First-principles data

HSE06 run on triclinic CuF6Ti (No. 2) (remark: the magnetic order is undecided) finished: total magnetic moment per atom = 0.00 μB/atom
r2SCAN run on Cs2AgNbS4 (Fddd) finished: total magnetic moment per atom = 0.00 μB/atom
PBEsol run on hexagonal Mn2Ta (No. 194) (remark: the magnetic order is undecided) finished: total magnetic moment per atom = 0.00 μB/atom
r2SCAN+rVV10 run on tetragonal CaF (No. 129) finished: total magnetic moment per atom = 0.00 μB/atom
r2SCAN+rVV10 run on rhombohedral AuSn15Te16 (No. 160) finished: total magnetic moment per atom = 0.00 μB/atom
r2SCANh run on sulvanite Cu3NbSe4 (No. 215) finished: total magnetic moment per atom = 0.00 μB/atom
r2SCAN+U run on orthorhombic Co2Mn3O8 (No. 31) finished: total magnetic moment per atom = 0.23 μB/atom
r2SCAN run on triclinic MnO48Pb16Zr15 (No. 1) (remark: the magnetic order is undecided) finished: total magnetic moment per atom = 0.04 μB/atom
r2SCAN+rVV10 run on trigonal Mg2N2Zr (No. 164) finished: total magnetic moment per atom = 0.00 μB/atom
r2SCANh run on tetragonal AgGaMg2Te4 (No. 121) finished: total magnetic moment per atom = 0.00 μB/atom
r2SCAN run on trigonal As2Mg2Sr (No. 164) finished: total magnetic moment per atom = 0.00 μB/atom
r2SCAN+U run on tetragonal CrO6PtSb (No. 102) finished: total magnetic moment per atom = 0.00 μB/atom
r2SCAN run on cubic H6KRuY (No. 216) finished: total magnetic moment per atom = 0.00 μB/atom
HSE06 run on Yb3Ga5O12 (Ia-3d) (remark: the magnetic order is undecided) finished: total magnetic moment per atom = 0.00 μB/atom
r2SCAN run on rhombohedral Co4Si3Zn (No. 146) finished: total magnetic moment per atom = 0.27 μB/atom
HSE06+D3 run on B4 MgS finished: total magnetic moment per atom = 0.00 μB/atom
r2SCAN run on cubic AlCo2Sn (No. 225) finished: total magnetic moment per atom = 0.36 μB/atom
r2SCAN+D4 run on triclinic GeSiTe3 (No. 2) finished: total magnetic moment per atom = 0.00 μB/atom
r2SCAN run on CuPtO2 (Pmna) finished: total magnetic moment per atom = 0.00 μB/atom
r2SCAN+rVV10 run on cubic S3SeZn4 (No. 215) finished: total magnetic moment per atom = 0.00 μB/atom
r2SCAN run on tetragonal NbO8Pr2Sb (No. 119) (remark: 4f moments left out) finished: total magnetic moment per atom = 0.00 μB/atom
r2SCAN+U run on triclinic O6V2Zn (No. 2) finished: total magnetic moment per atom = 0.00 μB/atom
r2SCAN run on tetragonal Al2CaO4 (No. 91) finished: total magnetic moment per atom = 0.00 μB/atom
HSE06+D3 run on monoclinic O6P4 (No. 11) finished: total magnetic moment per atom = 0.00 μB/atom